Calculated properties

barium-doped Hf0.5Zr0.5O2 in the polar Pca2_1 phase, Ba on 6.25% of cation sites with compensating V_O on 3.12% of O sites, (001) epitaxial film, 0% biaxial strain, alloy modeled by one Hf15Zr15Ba2O62 SQS by r2SCAN+rVV10 (remark: not checked against measurements) -> average low-frequency dielectric constant at constant strain 23.5, through-thickness static dielectric constant at fixed strain 25.9, ε∞ (mean) 4.84, εa at fixed strain (static, long axis) 21.1, constant-strain static dielectric constant, b-axis component 23.4, clamped static relative permittivity along the polar axis c 25.9
monoclinic (P21/c) Hf0.5Zr0.5O2 with Al on 9.38% of the cation sites and V on 9.38% of the cation sites, stress-free, one quasi-random Hf13Zr13Al3V3O64 cell by r2SCAN+rVV10 -> average Born effective charge of Al 3.30 e, average Born effective charge of Hf 5.23 e, average Born effective charge of Zr 5.32 e, average Born effective charge of V 5.38 e, average Born effective charge of O -2.55 e
HBr on α-cristobalite SiO2 (101) with 4.9 OCH3 per square nanometre, 0.61 intact molecules per nm² by RPBE-D3//r2SCAN+rVV10 (remark: not checked against measurements; distant slab atoms move, so it may depend on the cell's size; at best metastable, as a reacted form is lower in r2SCAN+rVV10) -> binding energy to the surface (negative if bound) -0.32 eV
nitrogen substituting for oxygen in amorphous indium gallium oxide with In:Ga = 1:5, Ga–O bond distances of 1.84, 1.85 and 2.14 Å at this oxygen site before the defect is introduced by HSE06 (remark: a learned potential made the glass; not checked against measurements, and a related check on crystals missed; a single hole may be bound too weakly; one site in one model) -> (+1/0) level's depth below the conduction band minimum 1.05 eV, (0/−1) level's depth below the conduction band minimum 0.65 eV, (+1/0) level relative to the valence band maximum 2.16 eV, (0/−1) level relative to the valence band maximum 2.55 eV
hydroxylated α-Al2O3(0001), with 15.3 bridging OH per nm², band of the Al-O stretch of OH bonded to two Al and Ru (2 modes per cell) at the reacting site after the step O-H* + Ru(EtCp)2 → O-Ru(EtCp)* + EtCpH, 1.4 nm² cell by r2SCAN+rVV10 (remark: the product may have lower forms; less sure, as it couples to atoms that were held) -> relative contribution of the named vibration to the band 65 %
AlI3 adsorbed on Al-terminated θ-CuAl2(001) precovered with 8.2 Cl per nm², 1.46 nm² cell by RPBE//rev-vdW-DF2 (remark: a rough estimate, and no saddle) -> adlayer penetration energy, referenced to the gas-phase molecule 2.11 eV
an NbOI2-type monolayer of HfOF2, relaxed from a polar start by PBEsol (remark: the same calculation in r2SCAN+rVV10 missed its lab check; it has no polar well) -> metal off-centering along the M–O chain direction 0.000 Å
gallium zinc oxide (amorphous, 2 Ga per 1 Zn), O atom (neighbours Ga at 1.79 Å (which has 4 O), Ga at 1.82 Å (5 O); 3.53 Å from the defect) at an O vacancy with one H 3.0 Å away (charge -1; as H on metal; the missing O was bonded to 2 Ga and 2 Zn; the metals nearest to the vacant site are Ga at 1.1 Å, Ga at 1.7 Å, Zn at 2.5 Å, Ga at 3.2 Å and Zn at 3.4 Å) by HSE06 ΔSCF on r2SCAN geometries (remark: not checked against measurements; a learned potential made the glass; metals trap two of the electrons; includes a lasting rearrangement of the glass; without the cell's charged background, about 0.2 eV higher per unit of positive charge) -> O 1s chemical shift in binding energy, referenced to the average of all O sites in the defect-free film -1.03 eV
pristine (-111) facet of monoclinic-phase ZrO2, etch step Br2(g) → Br (on 1 O) + Br (on 1 Zr) (Br2 breaking its Br-Br bond), 1.33 nm² supercell by r2SCAN+rVV10 (remark: not checked against measurements; a lower path may exist) -> activation energy Ea with respect to the adsorbed reactant state 0.28 eV, transition-state energy minus the sum of the isolated reactant energies -0.58 eV, reverse barrier 0.12 eV
cubic ZnTe (zinc telluride) (F-43m), magnesium atom occupying a zinc lattice site, neutral charge state by r2SCAN -> isotropic on-site force constant of Mg 5.6 eV/Å²
SiH3SiH2 on Ni-terminated δ-Ni2Si(100) (b < a < c setting) with 2.9 PF3 nm⁻² preadsorbed, 1.05 nm² surface supercell by rev-vdW-DF2 (remark: the layer rearranges into a higher form than its reference, and a lower one may exist) -> net adsorbate charge (Bader partitioning of the electron density) 0.19 e, adsorption-induced work function change -0.19 eV, harmonic ν_max of the adsorbate 2126 cm⁻¹
wurtzite gallium mononitride (P63mc), boron atom occupying a gallium lattice site complexed with a native nitrogen interstitial, charge +2, Cs symmetry, local vibrational mode: the 8th highest of 11, mostly of atoms other than the defect's N and B, in a phonon gap by r2SCAN (remark: its lab check passed, but had no case like this) -> change in harmonic vibrational frequency on ¹⁵N labelling of the ¹⁴N atom of the defect -1.3 cm⁻¹
hexagonal lanthanum sesquioxide, scandium atom occupying a lanthanum lattice site, total spin moment of 1 μB in the +1 charge state and 0 μB in the 0 charge state by HSE06 + one-dimensional multiphonon theory (remark: the host also self-traps holes; from an extrapolated curve; such values missed their lab check badly, and real capture can be far faster) -> hole trapping cross-section at 300 K, direct multiphonon mechanism, trap charge 0 before capture 1.6e-15 cm², hole trapping cross-section at 150 K, direct multiphonon mechanism, trap charge 0 before capture 1.7e-15 cm², hole trapping cross-section at 450 K, direct multiphonon mechanism, trap charge 0 before capture 1.6e-15 cm², nonradiative hole capture coefficient at 300 K, direct multiphonon emission, for a centre initially in charge state 0 1.3e-08 cm³/s, activation energy of the hole capture cross section near 300 K for charge state 0 0.00 eV
thermal Ir ALD (Ir(C2H4)2(acac) + O2) on Ir(100), doses: 10 Pa for 2 s then 100 Pa for 10 s, with 5 s purges, acac: acetylacetonate by a mean-field microkinetic model on optB88-vdW//rev-vdW-DF2 (worse than guessing on published processes) (remark: this model missed its lab check; the precursor already loosens a ligand as it lands; the model has no sink for the precursor's carbon, so any that stays limits growth; self-limited growth) -> net growth per cycle (GPC) of Ir at 100 °C 2.1 atoms/nm², net growth per cycle (GPC) of Ir at 200 °C 2.1 atoms/nm², net growth per cycle (GPC) of Ir at 300 °C 2.1 atoms/nm²
interstitial H near the HfO2/Ge(001) interface, 0.2 Å into the Ge from interface 1, the upper (001) face of Ge against HfO2, bonded to 1 O at charge +1, bonded to 1 O at charge -1 by HISS (remark: one site in one model; shallow levels aren't counted; includes a wider rearrangement of the stack) -> single stable charge state over the full range of EF in the Ge gap 1 e
gas-phase addition RuO4 + SiCl(CH3)3 → RuO3(Si(CH3)3(O))Cl by PBE0-D3(BJ)//ωB97X-D3(BJ) (remark: not checked against measurements; a species has a lower, rearranged form; a ground state's spin is unsure) -> H(products) − H(reactants) at 298 K 84.4 kJ/mol
the reactant complex of the gas-phase ligand exchange Ru(dmpd)2 + AlCl3 → Ru(dmpd)Cl + Al(dmpd)Cl2, singlet; dmpd: 2,4-dimethylpentadienyl by ωB97M-V//ωB97X-D3(BJ) (remark: not checked against measurements) -> enthalpy change from the free reactants at 298 K -95.2 kJ/mol
(2×1)-reconstructed Si(100) carrying one F on every dimer atom, etch step (*Si)2SiF2 + Cl(g) → (*Si)SiClF2 + *Si• (Cl• breaking the Si-Si back bond; once the site has reacted with 1 F2), surface unit cell of 1.18 nm² by RPBE//r2SCAN+rVV10 (remark: not checked against measurements; the path was followed in a higher electronic state; without the halogen atom's spin-orbit coupling) -> reaction energy with the separated reactants as the zero of energy -1.56 eV
orthorhombic Si2N2O (disilicon dinitride oxide) (Cmc21), vanadium atom occupying a silicon lattice site, charge 0, spin 1/2, about C1 symmetry, nucleus: Si with 1 O at 1.62 Å and 3 N at 1.71 to 1.73 Å, 3.07 Å from the atom with the most spin by HSE06 -> Voronoi spin population of the atom 0.003 electrons, Ns↑ − Ns↓ in the atom's PAW sphere 0.001 electrons, local p-channel spin population (PAW-sphere projection) 0.001 electrons, integrated d spin density inside the atomic PAW sphere 0.001 electrons
zincblende gallium monoarsenide, oxygen atom occupying an arsenic lattice site complexed with a zinc atom occupying a gallium lattice site, charge 0, atom: O with 3 Ga at 2.02 Å, part of the defect by PBEsol ΔSCF on r2SCAN geometries (remark: such values missed their lab check; one k-point can split like atoms by about 0.3 eV; less sure, as charge may have moved towards the hole) -> O 1s core-level binding energy shift relative to substitutional O on the As site in charge state +1 -0.17 eV
gaseous CF2=CFCH=CH2, name: 1,1,2-trifluoro-1,3-butadiene by G0W0@ωB97X-D3(BJ)//ωB97X-D3(BJ) (remark: not checked against measurements) -> binding energy of occupied level 13, counted from the highest, with levels of like energy grouped 20.5 eV, binding energy of occupied level 14, counted from the highest, with levels of like energy grouped 21.9 eV, binding energy of occupied level 15, counted from the highest, with levels of like energy grouped 24.8 eV, binding energy of occupied level 16, counted from the highest, with levels of like energy grouped 26.4 eV, binding energy of occupied level 17, counted from the highest, with levels of like energy grouped 38.5 eV, binding energy of occupied level 18, counted from the highest, with levels of like energy grouped 40.3 eV
hexagonal Ru (elemental ruthenium) (P63/mmc), substitutional Cu-Cu pair on Ru sites, 96-site supercell, pair separation 2.69 Å, lattice-site separation 2.71 Å, 4 common host neighbors by RPBE on rescaled r2SCAN geometries (remark: the same calculation in r2SCAN missed its lab check on indium's pairs in Cu and Ag) -> binding energy Eb (positive values indicate an attractive interaction) 0.198 eV
slab model of the orthorhombic Pca21 Hf0.5Zr0.5O2 (001) surface (free-standing, 6 cation layers), polar c axis, alternate Hf and Zr layers, 1 × 2 in-plane cell, OH⁻/H⁺ passivation (2 of each, OH⁻ on the positive face, H⁺ on the negative face), 2 Nd-for-Hf substitution and 1 O vacancy per 53 Å² cell, dopants in the middle of the film by r2SCAN on r2SCAN+rVV10 geometries (remark: not checked against measurements; the doped film is only metastable; includes a rearrangement of a face) -> neodymium dissolution energy (hexagonal Nd2O3 in, monoclinic HfO2 out) -0.003 eV per Nd
O-site N near the a-SiO2/a-InGaZnO4 interface, 0.8 Å deep in the a-InGaZnO4 layer measured from interface 1, bonded to 1 Ga, 1 In and 1 Si by HISS (remark: one site in one model; includes a wider rearrangement of the stack; the same calculation in HSE06 missed its lab check) -> effective correlation energy U_eff at charge state 0 0.68 eV
monoclinic HfO2 (P21/c), Si on Hf's site next to Ta on Hf's site, charge +1 by r2SCAN -> Q_Hf (Bader, single atom at r = 4.6 Å from the defect centre) 2.65 e
zincblende Si0.5Ge0.5 (F-43m), selenium atom occupying a silicon lattice site, an ordered alloy, charge +1, spin 1/2, about Td symmetry, nucleus: Si with 4 Ge at 2.38 to 2.40 Å, 2.38 Å from the atom with the most spin, mean of 12 alike by HSE06 (remark: the isotropic part lacks core polarization) -> ²⁹Si A-tensor principal component of least magnitude 4.68 MHz, middle principal silicon-29 HFC value by magnitude 4.85 MHz, ²⁹Si HF tensor principal value Aii (largest in magnitude) 5.28 MHz
HfSi(210) surface reaction CH3OH* → CH2OH* + H* (Si-terminated slab, cell edges b < c < a) by rev-vdW-DF2 -> C-H bond length in the transition state (breaking bond) 1.67 Å, imaginary frequency of the transition state (magnitude, rigid slab) 957 cm⁻¹, transition-state net Bader charge of the adsorbate -0.51 e, zero-point energy correction to the forward activation energy -0.19 eV
HBr on Mo3Si(110) with Si termination and an Br precoverage of 7.4 per nm², 1.35 nm² surface supercell by optB88-vdW//rev-vdW-DF2 (remark: the same calculation in rev-vdW-DF2 missed its lab check on clean surfaces) -> ΔE_ads (negative for stable adsorption) -0.30 eV
cubic RuAl (ruthenium monoaluminide) (Pm-3m), randomly distributed Ru_Al substitutional defects, 2.8 defects per 100 total sites or 6% of Al sites, initial moments parallel, no phonons, isotropic average, spin-up and spin-down conductivities summed by LDA + Kubo-Greenwood on PBEsol geometries (remark: spin mixing could raise it) -> ρ_res 21.2 μΩ-cm, concentration-normalised residual resistivity of the defects 7.5 μΩ cm per % of sites
reduced-density amorphous InGaZnO4 (ρ = 4.75 g cm⁻³), O vacancy with one H 3.1 Å away (charge 0; as H on metal; the missing O was bonded to 1 In, 1 Ga and 1 Zn; the metals nearest to the vacant site are In at 1.7 Å, Zn at 2.2 Å, Zn at 3.2 Å, In at 3.4 Å and Ga at 3.4 Å) by r2SCAN (remark: not checked against measurements; a learned potential made the glass; this form is never the stable one in HSE06) -> standard deviation σ of the entire In, Ga and H hyperfine pattern in ESR 568.4 mT, standard deviation of the full EPR spectrum due to In, Ga and H hyperfine splittings excluding the largest-contributing nucleus 14.6 mT, PR_spin (fraction of cell, ≈170 atoms) 0.025
InAl3P4 (P-43m), Na on Al's site, an ordered alloy, in the growth that favours it most, with chemical potentials relative to the elements of -0.77 eV for Na and -1.24 eV for Al by r2SCAN with HSE06 band edges (remark: not checked against measurements) -> formation energy (charge +1, Fermi level at VBM) 2.77 eV, formation energy (charge 0, Fermi level at VBM) 3.03 eV, formation energy (charge -2, Fermi level at VBM) 4.91 eV, ΔHf (EF = E_VBM + Eg/2) 2.51 eV
gallium zinc oxide (amorphous, 1 Ga per 5 Zn), Zn atom (bonded to 4 O; 2.75 Å from the defect) at interstitial H (charge +1; as a hydroxyl; nearest metals Zn at 2.3 Å, Zn at 2.5 Å, Zn at 2.5 Å, Zn at 2.6 Å and Zn at 2.7 Å) by r2SCAN (remark: such values missed their lab check; a learned potential made the glass) -> C_Q (e²qQ/h) of ⁶⁷Zn 23.7 MHz, EFG asymmetry parameter η 0.22